When triclinic C<sub>3</sub>H<sub>6</sub>N<sub>8</sub> [P-1] (under 0.5 GPa pressure) is calculated with r²SCAN+D3(BJ), the lowest optical phonon at the zone centre (negative if imaginary) is 54.92 cm⁻¹. We ran CHGNet 0.3.0 (machine-learned potential) on MgNi3O4 [Pm-3n] and found that its lowest optical phonon at the zone centre (negative if imaginary) is -250.6 cm⁻¹. We ran MACE-MPA-0 (machine-learned potential) on tetragonal LaMnTiSi<sub>2</sub> [I-4m2] and found that its lowest optical phonon at the zone centre (negative if imaginary) is 128.4 cm⁻¹. When orthorhombic CuPd<sub>4</sub>In [Cmmm] is calculated with PET-OMat-S (machine-learned potential), the lowest optical phonon at the zone centre (negative if imaginary) is 105.2 cm⁻¹. When monoclinic InB<sub>3</sub>N<sub>2</sub>P<sub>2</sub> [Pm] is calculated with PET-MAD-S 1.6 (machine-learned potential), the lowest optical phonon at the zone centre (negative if imaginary) is 60.59 cm⁻¹. When monoclinic In<sub>2</sub>Si<sub>2</sub>O<sub>7</sub> [C2/m] (ε = +2% along [001], all other strain components zero) is calculated with PBEsol, the lowest optical phonon at the zone centre (negative if imaginary) is 105.4 cm⁻¹, the mean electronic relative permittivity is 3.493 and the long-wavelength refractive index (mean over directions) is 1.869. We ran MACE-MPA-0 (machine-learned potential) on tetragonal Au<sub>4</sub>Ag<sub>4</sub>Sn [I4/mmm] and found that its lowest optical phonon at the zone centre (negative if imaginary) is 42.55 cm⁻¹. When tetragonal Mg<sub>3</sub>BN<sub>3</sub> [P4/mmm] (under biaxial strain of +1.5% in the (100) plane) is calculated with SOGGA11, the lowest optical phonon at the zone centre (negative if imaginary) is 140.9 cm⁻¹. When tetragonal Zn<sub>2</sub>SiO<sub>4</sub> [I4/mmm] is calculated with PBEsol, the lowest optical phonon at the zone centre (negative if imaginary) is -180.7 cm⁻¹, the mean electronic relative permittivity is 4.611, the long-wavelength refractive index (mean over directions) is 2.147 and the birefringence (extraordinary less ordinary index) is -0.050. In the lab, Zn2SiO4 (willemite, R-3) shows a refractive index of 1.691 (at 589 nm). In the lab, Zn2SiO4 (β) shows a size of the birefringence of 0.009 (at 589 nm). When cubic Ba<sub>3</sub>ScO [Pm-3m] is calculated with MACE-MPA-0 (machine-learned potential), the lowest optical phonon at the zone centre (negative if imaginary) is 60.88 cm⁻¹. We ran MACE-MPA-0 (machine-learned potential) on tetragonal Al<sub>4</sub>Co<sub>5</sub> [I4/mmm] and found that its lowest optical phonon at the zone centre (negative if imaginary) is -89.40 cm⁻¹. We ran optB88-vdW on rutile MgF2 [P42/mnm] (-3% biaxial strain in the (001) plane, other dimensions held) (remark: doubtful: the differences between the cells may be largely numerical noise or rounding) and found that its lowest optical phonon at the zone centre (negative if imaginary) is -63.26 cm⁻¹. When cubic MgZrIrAl [F-43m] is calculated with LDA, the lowest optical phonon at the zone centre (negative if imaginary) is 158.9 cm⁻¹. When cubic InFeIr<sub>2</sub> [Fm-3m] is calculated with PBEsol, the lowest optical phonon at the zone centre (negative if imaginary) is 124.8 cm⁻¹. When tetragonal Fe<sub>5</sub>NiSi<sub>2</sub> [P-4m2] is calculated with SevenNet-l3i5 (machine-learned potential), the lowest optical phonon at the zone centre (negative if imaginary) is 69.06 cm⁻¹. When tetragonal Mn<sub>3</sub>Fe<sub>3</sub>PtNi [P4mm] is calculated with PET-OMat-S (machine-learned potential), the lowest optical phonon at the zone centre (negative if imaginary) is 111.8 cm⁻¹. When trigonal BaFeRhO<sub>6</sub> [P312] is calculated with LDA, the lowest optical phonon at the zone centre (negative if imaginary) is 82.68 cm⁻¹. We ran PBEsol on hexagonal Mg<sub>3</sub>RuPd<sub>2</sub>Si<sub>3</sub> [P-62m] and found that its lowest optical phonon at the zone centre (negative if imaginary) is 106.2 cm⁻¹. When orthorhombic SrSn<sub>2</sub>Se<sub>3</sub> [Immm] is calculated with PET-OMAD-S (machine-learned potential), the lowest optical phonon at the zone centre (negative if imaginary) is -28.20 cm⁻¹. When tetragonal La<sub>2</sub>RhNiB<sub>2</sub>N<sub>2</sub> [P-4m2] is calculated with PBEsol, the lowest optical phonon at the zone centre (negative if imaginary) is 113.5 cm⁻¹. We ran SevenNet-0 (machine-learned potential) on TaRuNi4 [F-43m] and found that its lowest optical phonon at the zone centre (negative if imaginary) is 32.89 cm⁻¹. When tetragonal BaLaPt [P4/nmm] is calculated with PBEsol, the lowest optical phonon at the zone centre (negative if imaginary) is 25.48 cm⁻¹. When tetragonal Ru<sub>4</sub>Co<sub>5</sub> [I4/mmm] is calculated with SevenNet-l3i5 (machine-learned potential) (remark: doubtful: it relaxed to a cell whose proportions differ from the given one's by over 8%), the lowest optical phonon at the zone centre (negative if imaginary) is 72.78 cm⁻¹. We ran PBEsol on tetragonal Y<sub>4</sub>PtNi<sub>3</sub> [I4/mmm] and found that its lowest optical phonon at the zone centre (negative if imaginary) is 45.46 cm⁻¹.